gaseous IrO(acac)(cod), acac: acetylacetonate, cod: 1,5-cyclooctadiene
functional: ωB97X-D3(BJ)
dipole moment: 4.34 D

gaseous Pt(SiHClCH3)(MeCp)(CH3)2
functional: ωB97X-D3(BJ)
dipole moment: 3.12 D

gaseous MnCpCl
functional: ωB97X-D3(BJ)
dipole moment: 3.22 D

gaseous OsO3(OH)Br
functional: ωB97X-D3(BJ)
dipole moment: 0.50 D